- Sn2GeI6 (R-3), carriers: holes: HSE06 with spin-orbit coupling where it matters, averaged at 300 K direction-averaged hole mass from HSE06 1.10 m_e
- cubic O7TiV2 (Pa-3): r²SCAN+U+rVV10 shear modulus of elasticity 35 GPa, Young's modulus 88 GPa
- tetragonal Be2GeO4 (I-4): first-order quasi-harmonic phonons in HSE06 (with r²SCAN's k-mesh correction) V(300 K) from first-order QHA with HSE06 9.20 Å^3/atom, fraction of the positive expansion contribution compensated by NTE modes (mode Grüneisen parameter γi < 0) at 300 K, calculated with HSE06 3 %
- orthorhombic Cd3CsRbTe4(100) surface (Ima2): r²SCAN+rVV10 E_vac − E_VBM 3.2 eV
- trigonal C3Hf2Ti (P-3m1): r2SCAN meta-GGA ΔEf -1.0 eV atom⁻¹
- rhombohedral AlAsO3 (R-3): r2SCAN meta-GGA shear modulus of elasticity 31 GPa, Young's modulus 74 GPa
- SiSF8 (R3m): HSE06+D3 computed Eg^dir 7.19 eV, mass density 2.29 g/cc, decomposition energy ΔEd (compound minus competing phases) 76 meV atom⁻¹
- WCoSn (F-43m): r²SCAN, from the Fermi surface direction-averaged plasma frequency 2.91 eV
- orthorhombic BaO3Pt (Pnma): HSE06 hybrid DFT computed Eg^dir 3.85 eV, mass density 8.16 g/cc, decomposition energy ΔEd (compound minus competing phases) -67 meV atom⁻¹
- hexagonal CrN2(20-23) surface (P6_3/mmc), no spin: r2SCAN meta-GGA (remark: may be polar) E_surf 2.8 J/m^2
- tetragonal Ba4IrLiO12W2 (P4/mmm): r²SCAN+U mass density 8.19 g/cc, decomposition energy ΔEd (compound minus competing phases) 27 meV atom⁻¹
- T′-La2CuO4 (I4/mmm), start: r²SCAN+U: spin-polarised G0W0@r²SCAN+U (with r²SCAN+U's spin-orbit coupling added) separation between the conduction band edge and the lowest unoccupied d state (G0W0+SOC, r2SCAN+U starting point) 0.00 eV